| Compound | Symmetry | Method | Remark | Result | experimental value |
|---|---|---|---|---|---|
| tetragonal Zr2N | I4_1/amd, tetragonal | r2SCAN | metallic, and in good metals electrons carry most of the heat | electron thermal conductivity ke at 300 K (WF law) 16 W m⁻¹ K⁻¹; K/μ 1.84; longitudinal wave velocity 6.64 km s⁻¹; transverse acoustic velocity 3.73 km s⁻¹; average acoustic velocity 4.15 km s⁻¹; Debye temperature θD 486 K; κph,min 1.2 W m⁻¹ K⁻¹ | - |
| YMgZn2 | Fm-3m | r2SCAN | metallic, and in good metals electrons carry most of the heat | electron thermal conductivity ke at 300 K (WF law) 64 W m⁻¹ K⁻¹; K/μ 1.55; longitudinal wave velocity 4.86 km s⁻¹; transverse acoustic velocity 2.86 km s⁻¹; average acoustic velocity 3.17 km s⁻¹; Debye temperature θD 350 K; κph,min 0.81 W m⁻¹ K⁻¹ | - |
| La2Mg | I4/mmm | r2SCAN | metallic, and in good metals electrons carry most of the heat | electronic thermal conductivity at 300 K from the Wiedemann–Franz law (PBEsol) 11 W m⁻¹ K⁻¹; K/μ 1.51; longitudinal wave velocity 3.36 km s⁻¹; transverse acoustic velocity 2.00 km s⁻¹; average acoustic velocity 2.21 km s⁻¹; Debye temperature θD 203 K; κph,min 0.39 W m⁻¹ K⁻¹ | - |
| cubic RuNb3 | Pm-3n, cubic | r2SCAN | metallic, and in good metals electrons carry most of the heat | electron thermal conductivity ke at 300 K (WF law) 27 W m⁻¹ K⁻¹; K/μ 2.77; longitudinal wave velocity 5.91 km s⁻¹; transverse acoustic velocity 2.92 km s⁻¹; average acoustic velocity 3.27 km s⁻¹; Debye temperature θD 379 K; κph,min 0.99 W m⁻¹ K⁻¹ | - |
| La4GaTe3 | P2/c | r2SCAN+rVV10 | metallic, and in good metals electrons carry most of the heat | Wiedemann–Franz estimate of the electron thermal conductivity in r2SCAN at 300 K 15 W m⁻¹ K⁻¹; K/μ 1.86; longitudinal wave velocity 3.89 km s⁻¹; transverse acoustic velocity 2.18 km s⁻¹; average acoustic velocity 2.42 km s⁻¹; Debye temperature θD 224 K; κph,min 0.44 W m⁻¹ K⁻¹ | - |
| orthorhombic SnTi3N | Cmcm, orthorhombic | r2SCAN | metallic, and in good metals electrons carry most of the heat | electron thermal conductivity ke at 300 K (WF law) 14 W m⁻¹ K⁻¹; K/μ 2.10; longitudinal wave velocity 6.26 km s⁻¹; transverse acoustic velocity 3.38 km s⁻¹; average acoustic velocity 3.77 km s⁻¹; Debye temperature θD 456 K; κph,min 1.2 W m⁻¹ K⁻¹ | - |
| orthorhombic Ni2BaGe | Pmmn, orthorhombic | r2SCAN | metallic, and in good metals electrons carry most of the heat | electron thermal conductivity ke at 300 K (WF law) 37 W m⁻¹ K⁻¹; K/μ 2.69; longitudinal wave velocity 3.86 km s⁻¹; transverse acoustic velocity 1.93 km s⁻¹; average acoustic velocity 2.16 km s⁻¹; Debye temperature θD 235 K; κph,min 0.57 W m⁻¹ K⁻¹ | - |
| Sc4RhIr2 | R-3m | r2SCAN | metallic, and in good metals electrons carry most of the heat | electron thermal conductivity ke at 300 K (WF law) 32 W m⁻¹ K⁻¹; K/μ 2.71; longitudinal wave velocity 4.81 km s⁻¹; transverse acoustic velocity 2.39 km s⁻¹; average acoustic velocity 2.68 km s⁻¹; Debye temperature θD 302 K; κph,min 0.76 W m⁻¹ K⁻¹ | - |
| Ti3WC4 | I4/mmm | r2SCAN | metallic, and in good metals electrons carry most of the heat | electron thermal conductivity ke at 300 K (WF law) 25 W m⁻¹ K⁻¹; K/μ 1.33; longitudinal wave velocity 8.83 km s⁻¹; transverse acoustic velocity 5.41 km s⁻¹; average acoustic velocity 5.97 km s⁻¹; Debye temperature θD 823 K; κph,min 2.3 W m⁻¹ K⁻¹ | - |
| monoclinic Pt6B | C2/c, monoclinic | r2SCAN | metallic, and in good metals electrons carry most of the heat | electron thermal conductivity ke at 300 K (WF law) 47 W m⁻¹ K⁻¹; K/μ 15.0; longitudinal wave velocity 3.72 km s⁻¹; transverse acoustic velocity 0.92 km s⁻¹; average acoustic velocity 1.05 km s⁻¹; Debye temperature θD 129 K; κph,min 0.52 W m⁻¹ K⁻¹ | - |
| orthorhombic MoHfB2 | Amm2, orthorhombic | r2SCAN | metallic, and in good metals electrons carry most of the heat | electron thermal conductivity ke at 300 K (WF law) 45 W m⁻¹ K⁻¹; K/μ 1.28; longitudinal wave velocity 6.96 km s⁻¹; transverse acoustic velocity 4.30 km s⁻¹; average acoustic velocity 4.75 km s⁻¹; Debye temperature θD 628 K; κph,min 1.7 W m⁻¹ K⁻¹ | - |
| cubic IrV6Ge | Pm-3, cubic | r2SCAN | metallic, and in good metals electrons carry most of the heat | electron thermal conductivity ke at 300 K (WF law) 7.4 W m⁻¹ K⁻¹; K/μ 2.07; longitudinal wave velocity 6.45 km s⁻¹; transverse acoustic velocity 3.50 km s⁻¹; average acoustic velocity 3.90 km s⁻¹; Debye temperature θD 490 K; κph,min 1.3 W m⁻¹ K⁻¹ | - |
| orthorhombic W3TaB4 | Pmm2, orthorhombic | r2SCAN | metallic, and in good metals electrons carry most of the heat | electron thermal conductivity ke at 300 K (WF law) 54 W m⁻¹ K⁻¹; K/μ 1.63; longitudinal wave velocity 6.40 km s⁻¹; transverse acoustic velocity 3.72 km s⁻¹; average acoustic velocity 4.12 km s⁻¹; Debye temperature θD 560 K; κph,min 1.6 W m⁻¹ K⁻¹ | - |
| MgNiP | Pnma | r2SCAN | metallic, and in good metals electrons carry most of the heat | electron thermal conductivity ke at 300 K (WF law) 23 W m⁻¹ K⁻¹; K/μ 2.13; longitudinal wave velocity 6.67 km s⁻¹; transverse acoustic velocity 3.58 km s⁻¹; average acoustic velocity 4.00 km s⁻¹; Debye temperature θD 501 K; κph,min 1.4 W m⁻¹ K⁻¹ | - |
| rhombohedral PtTe | R-3m, rhombohedral | r2SCAN+rVV10 | metallic, and in good metals electrons carry most of the heat | Wiedemann–Franz estimate of the electron thermal conductivity in r2SCAN at 300 K 55 W m⁻¹ K⁻¹; K/μ 5.84; longitudinal wave velocity 2.43 km s⁻¹; transverse acoustic velocity 0.91 km s⁻¹; average acoustic velocity 1.03 km s⁻¹; Debye temperature θD 106 K; κph,min 0.28 W m⁻¹ K⁻¹ | - |
| tetragonal Ru2LaAsP | I4mm, tetragonal | r2SCAN | metallic, and in good metals electrons carry most of the heat | electron thermal conductivity ke at 300 K (WF law) 13 W m⁻¹ K⁻¹; K/μ 1.87; longitudinal wave velocity 5.01 km s⁻¹; transverse acoustic velocity 2.80 km s⁻¹; average acoustic velocity 3.12 km s⁻¹; Debye temperature θD 352 K; κph,min 0.85 W m⁻¹ K⁻¹ | - |
| cubic Cu3AsSe4 | P-43m, cubic | r2SCAN | metallic, and in good metals electrons carry most of the heat | electron thermal conductivity ke at 300 K (WF law) 16 W m⁻¹ K⁻¹; K/μ 3.18; longitudinal wave velocity 4.16 km s⁻¹; transverse acoustic velocity 1.96 km s⁻¹; average acoustic velocity 2.20 km s⁻¹; Debye temperature θD 236 K; κph,min 0.58 W m⁻¹ K⁻¹ | Cu3AsSe4 (I-42m): longitudinal speed of sound 3.5 km/s (298 K, ultrasound), transverse speed of sound 2.1 km/s (298 K, ultrasound); Cu3AsSe4 (sphalerite, F-43m): Debye temperature 169 K |
| hexagonal Ni2La2GeP | P-6m2, hexagonal | r2SCAN | metallic, and in good metals electrons carry most of the heat | electron thermal conductivity ke at 300 K (WF law) 15 W m⁻¹ K⁻¹; K/μ 2.50; longitudinal wave velocity 4.79 km s⁻¹; transverse acoustic velocity 2.45 km s⁻¹; average acoustic velocity 2.74 km s⁻¹; Debye temperature θD 300 K; κph,min 0.73 W m⁻¹ K⁻¹ | - |
| trigonal Al4HfC4 | P-3m1, trigonal | r2SCAN | metallic, and in good metals electrons carry most of the heat | electron thermal conductivity ke at 300 K (WF law) 6.7 W m⁻¹ K⁻¹; K/μ 1.39; longitudinal wave velocity 8.34 km s⁻¹; transverse acoustic velocity 5.05 km s⁻¹; average acoustic velocity 5.58 km s⁻¹; Debye temperature θD 733 K; κph,min 2.0 W m⁻¹ K⁻¹ | - |
| LaScSe2 | R-3m | r2SCAN | metallic, and in good metals electrons carry most of the heat | electron thermal conductivity ke at 300 K (WF law) 23 W m⁻¹ K⁻¹; K/μ 2.14; longitudinal wave velocity 4.67 km s⁻¹; transverse acoustic velocity 2.50 km s⁻¹; average acoustic velocity 2.80 km s⁻¹; Debye temperature θD 288 K; κph,min 0.64 W m⁻¹ K⁻¹ | - |
| MgAlSi | Pnma | r2SCAN | metallic, and in good metals electrons carry most of the heat | electron thermal conductivity ke at 300 K (WF law) 60 W m⁻¹ K⁻¹; K/μ 2.05; longitudinal wave velocity 6.98 km s⁻¹; transverse acoustic velocity 3.79 km s⁻¹; average acoustic velocity 4.23 km s⁻¹; Debye temperature θD 485 K; κph,min 1.2 W m⁻¹ K⁻¹ | - |
| tetragonal PdHf2Sb3 | P-4m2, tetragonal | r2SCAN | metallic, and in good metals electrons carry most of the heat | electron thermal conductivity ke at 300 K (WF law) 17 W m⁻¹ K⁻¹; K/μ 2.84; longitudinal wave velocity 3.95 km s⁻¹; transverse acoustic velocity 1.94 km s⁻¹; average acoustic velocity 2.17 km s⁻¹; Debye temperature θD 231 K; κph,min 0.55 W m⁻¹ K⁻¹ | - |
| tetragonal HfAsP | P4/nmm, tetragonal | r2SCAN | metallic, and in good metals electrons carry most of the heat | electronic thermal conductivity at 300 K from the Wiedemann–Franz law (PBEsol) 21 W m⁻¹ K⁻¹; K/μ 2.29; longitudinal wave velocity 4.75 km s⁻¹; transverse acoustic velocity 2.49 km s⁻¹; average acoustic velocity 2.79 km s⁻¹; Debye temperature θD 320 K; κph,min 0.81 W m⁻¹ K⁻¹ | - |
| tetragonal Ga4Co3Mn | P4/mmm, tetragonal | r2SCAN | metallic, and in good metals electrons carry most of the heat | electronic thermal conductivity at 300 K from the Wiedemann–Franz law (PBEsol) 67 W m⁻¹ K⁻¹; K/μ 2.04; longitudinal wave velocity 5.28 km s⁻¹; transverse acoustic velocity 2.87 km s⁻¹; average acoustic velocity 3.21 km s⁻¹; Debye temperature θD 415 K; κph,min 1.2 W m⁻¹ K⁻¹ | - |
| Pd2Si | Pnma | r2SCAN | metallic, and in good metals electrons carry most of the heat | electron thermal conductivity ke at 300 K (WF law) 41 W m⁻¹ K⁻¹; K/μ 4.02; longitudinal wave velocity 5.12 km s⁻¹; transverse acoustic velocity 2.21 km s⁻¹; average acoustic velocity 2.50 km s⁻¹; Debye temperature θD 307 K; κph,min 0.91 W m⁻¹ K⁻¹ | Pd2Si (P-62m): Debye temperature 337 K (calorimetric, low-temperature specific heat) |
| cubic MoNbTa2 | Fm-3m, cubic | r2SCAN | metallic, and in good metals electrons carry most of the heat | electron thermal conductivity ke at 300 K (WF law) 64 W m⁻¹ K⁻¹; K/μ 4.23; longitudinal wave velocity 4.60 km s⁻¹; transverse acoustic velocity 1.95 km s⁻¹; average acoustic velocity 2.21 km s⁻¹; Debye temperature θD 254 K; κph,min 0.71 W m⁻¹ K⁻¹ | - |
| YMgAu2Zn2 | P-3m1 | r2SCAN | metallic, and in good metals electrons carry most of the heat | electron thermal conductivity ke at 300 K (WF law) 43 W m⁻¹ K⁻¹; K/μ 2.69; longitudinal wave velocity 3.84 km s⁻¹; transverse acoustic velocity 1.91 km s⁻¹; average acoustic velocity 2.15 km s⁻¹; Debye temperature θD 240 K; κph,min 0.60 W m⁻¹ K⁻¹ | - |
| HfNi6Sn | P4/mmm | r2SCAN | metallic, and in good metals electrons carry most of the heat | electron thermal conductivity ke at 300 K (WF law) 40 W m⁻¹ K⁻¹; K/μ 2.05; longitudinal wave velocity 5.44 km s⁻¹; transverse acoustic velocity 2.96 km s⁻¹; average acoustic velocity 3.30 km s⁻¹; Debye temperature θD 423 K; κph,min 1.2 W m⁻¹ K⁻¹ | - |
| tetragonal RhRuSrSi2 | I-4m2, tetragonal | r2SCAN | metallic, and in good metals electrons carry most of the heat | electron thermal conductivity ke at 300 K (WF law) 33 W m⁻¹ K⁻¹; K/μ 1.25; longitudinal wave velocity 5.37 km s⁻¹; transverse acoustic velocity 3.34 km s⁻¹; average acoustic velocity 3.68 km s⁻¹; Debye temperature θD 417 K; κph,min 0.97 W m⁻¹ K⁻¹ | - |
| cubic Al2PtNi | Fm-3m, cubic | r2SCAN | metallic, and in good metals electrons carry most of the heat | electron thermal conductivity ke at 300 K (WF law) 75 W m⁻¹ K⁻¹; K/μ 3.48; longitudinal wave velocity 5.22 km s⁻¹; transverse acoustic velocity 2.38 km s⁻¹; average acoustic velocity 2.68 km s⁻¹; Debye temperature θD 338 K; κph,min 1.0 W m⁻¹ K⁻¹ | - |
| tetragonal ZnPdSrGe2 | I-4m2, tetragonal | r2SCAN | metallic, and in good metals electrons carry most of the heat | electron thermal conductivity ke at 300 K (WF law) 37 W m⁻¹ K⁻¹; K/μ 2.07; longitudinal wave velocity 4.36 km s⁻¹; transverse acoustic velocity 2.37 km s⁻¹; average acoustic velocity 2.64 km s⁻¹; Debye temperature θD 291 K; κph,min 0.69 W m⁻¹ K⁻¹ | - |
| tetragonal Zn2ZrSb | I-4m2, tetragonal | r2SCAN | metallic, and in good metals electrons carry most of the heat | electron thermal conductivity ke at 300 K (WF law) 27 W m⁻¹ K⁻¹; K/μ 1.56; longitudinal wave velocity 4.93 km s⁻¹; transverse acoustic velocity 2.90 km s⁻¹; average acoustic velocity 3.21 km s⁻¹; Debye temperature θD 361 K; κph,min 0.85 W m⁻¹ K⁻¹ | - |